Simulation summary

ferroelectric orthorhombic hafnium(IV) oxide, vacant oxygen site (VO), 4-fold Hf-coordinated O site, mean distance 2.18 Å, total magnetic moment 0 μB for q = +2 and 1 μB for q = +1, metastable configuration for q = +1
functional: DD-r2SCAN
transition level ε(2+/+) measured from the VBM: 4.15 eV
transition level ε(2+/+) measured down from the CBM: 2.72 eV

indium gallium zinc oxide (space group P2/m), gallium-site rhodium (RhGa), ordered cation arrangement, most stable geometry at each charge q
functional: r²SCAN
remark: one charge would lose its carrier to a band; not checked against measurements
transition level ε(2+/+) measured from the VBM: -0.04 eV
pressure derivative of the (+2/+1) level position above the valence-band maximum: -18 meV/GPa
d[E_C − ε(+2/+1)]/dP: 38 meV/GPa

3C-carborundum (space group F4̄3m), carbon-site iridium (IrC)
functional: DD-RSH-CAM + a hydrogenic model with r2SCAN's band mass
remark: spin-orbit coupling matters here, and is left out; less sure for a partly filled d or f shell
transition level ε(+/0) measured from the VBM: 2.40 eV
transition level ε(+/0) measured down from the CBM: 0.04 eV

magnesium monoxide (space group Fm3̄m), oxygen-site arsenic (AsO)
functional: r2SCAN with HSE06 band edges
remark: an unsure finite-size correction; the host's gap may be too narrow; this method missed its lab check
transition level ε(5+/4+) measured from the VBM: 0.75 eV
transition level ε(5+/4+) measured down from the CBM: 5.79 eV
transition level ε(4+/3+) measured from the VBM: 1.04 eV
transition level ε(4+/3+) measured down from the CBM: 5.50 eV

w-aluminium nitride, aluminum-site carbon (CAl), minimum-energy configuration at every charge state
functional: DD-r2SCAN
remark: not checked against measurements
transition level ε(+/0) measured from the VBM: 4.32 eV
pressure derivative of the (+1/0) level position above the valence-band maximum: 39 meV/GPa
d[E_C − ε(+1/0)]/dP: 5 meV/GPa

S_Mo in free-standing monolayer 2H-MoS₂ under 2% biaxial tensile strain
functional: rev-vdW-DF2
remark: such values missed their lab check
transition level ε(+/0) measured from the VBM: -0.23 eV
transition level ε(+/0) measured down from the CBM: 1.54 eV
ε(+1/0) − E_vac: -6.29 eV
transition level ε(0/-) measured from the VBM: 1.23 eV
transition level ε(0/-) measured down from the CBM: 0.08 eV
ε(0/-1) − E_vac: -4.83 eV

beta-Si3N4 (space group P63/m), B on N's site, on the 2c site with 3 Si neighbours at a mean 1.73 Å
functional: DD-RSH-CAM
transition level ε(2+/+) measured from the VBM: 0.89 eV
transition level ε(2+/+) measured down from the CBM: 6.00 eV
transition level ε(+/0) measured from the VBM: 1.44 eV
transition level ε(+/0) measured down from the CBM: 5.45 eV
transition level ε(0/-) measured from the VBM: 4.33 eV
transition level ε(0/-) measured down from the CBM: 2.55 eV

ZB gallium monoarsenide, gallium-site antimony (SbGa)
functional: G0W0@r2SCAN + r2SCAN relaxation energies
remark: spin-orbit coupling matters here, and is left out; not converged with the cell's size; not checked against measurements
transition level ε(2+/+) measured from the VBM: 0.79 eV
transition level ε(+/0) measured from the VBM: 1.17 eV

Cr adatom on a freestanding 2H-MoTe₂ monolayer
functional: dielectric-dependent range-separated hybrid r2SCAN
remark: the defect holds the carrier little better than the perfect sheet does; the same atoms are lower as another defect; such values missed their lab check
transition level ε(0/-) measured from the VBM: 1.98 eV
transition level ε(0/-) measured down from the CBM: -0.07 eV
ε(0/-1) − E_vac: -3.42 eV

diamond (carbon), substitutional gadolinium atom (GdC)
functional: G0W0@r2SCAN + r2SCAN relaxation energies
remark: not converged with the cell's size; the host's gap may be too narrow; not checked against measurements; 4f levels left out
transition level ε(+/0) measured from the VBM: 1.46 eV
transition level ε(0/-) measured from the VBM: 2.64 eV

free-standing single layer of 1T-ZrSe₂ with one adsorbed titanium atom
functional: r2SCAN+rVV10
remark: such values missed their lab check
transition level ε(2+/+) measured from the VBM: 0.25 eV
transition level ε(2+/+) measured down from the CBM: 0.59 eV
ε(+2/+1) − E_vac: -5.74 eV
transition level ε(+/0) measured from the VBM: 0.63 eV
transition level ε(+/0) measured down from the CBM: 0.21 eV
ε(+1/0) − E_vac: -5.36 eV

calcium difluoride (space group Fm3̄m), boron in an interstitial position (Bᵢ)
functional: G0W0@r2SCAN + r2SCAN relaxation energies
remark: a lower state may be missing; an unsure finite-size correction; the host's gap may be too narrow; not converged with the cell's size; not checked against measurements
transition level ε(3+/+) measured from the VBM: 6.85 eV

diamond cubic elemental silicon (space group Fd3̄m), tungsten in an interstitial position (Wᵢ), minimum-energy configuration at every charge state
functional: DD-r2SCAN
transition level ε(+/0) measured from the VBM: 0.32 eV
pressure derivative of the (+1/0) level position above the valence-band maximum: -14 meV/GPa
d[E_C − ε(+1/0)]/dP: -3 meV/GPa
measured: Si (Fd-3m): defect level above the valence band 0.4 eV (for W, donor, interstitial W, DLTS)

interstitially incorporated Pb in amorphous InGaZnO₄, cell average, taking the minimum-energy configuration from each cell
functional: r2SCAN+rVV10 on r2SCAN geometries
remark: not checked against measurements; a learned potential made the glass; inside a band
transition level ε(4+/2+) measured from the VBM: -0.05 eV

Zn2SnO4 (space group P4122), Hf on Zn's site, on the 4a site with 6 O neighbours at a mean 2.13 Å
functional: HSE06 + a hydrogenic model with r2SCAN's band mass
remark: spin-orbit coupling matters here, and is left out; less sure for a partly filled d or f shell; the host's gap may be too narrow
transition level ε(2+/+) measured from the VBM: 3.22 eV
transition level ε(2+/+) measured down from the CBM: 0.11 eV
transition level ε(+/0) measured from the VBM: 3.30 eV
transition level ε(+/0) measured down from the CBM: 0.03 eV

ordered Hf₀.₅Zr₀.₅O₂ (space group Pc), vacant oxygen site neighboring oxygen-site fluorine (VO–FO), ordered alloy, ground-state structure in each charge state
functional: r²SCAN
remark: its two charges lie on unlike sites or axes; not checked against measurements
transition level ε(0/3-) measured from the VBM: 4.29 eV
pressure derivative of the (0/-3) level position above the valence-band maximum: 16 meV/GPa
d[E_C − ε(0/-3)]/dP: -3 meV/GPa